Compound, Case, Theory, Remark, Charge state stable throughout the band gap of amorphous In2O3 [e]
defect complex of an oxygen vacancy and an added nitrogen atom near the a-HfO2/a-In2O3 heterointerface, 6.5 Å from interface 1 on the amorphous In2O3 side, r2SCAN meta-GGA, one site in one model; shallow levels aren't counted; the defect moves or rebonds away from this site; includes a wider rearrangement of the stack; a more oxidized form may be more stable; its depth differs with its charge, 5